## WNbS₂Se₂ in P6̄m2, No. 187
LDA results
density of states within about 0.2 eV of the Fermi energy: 0.486 states/eV per atom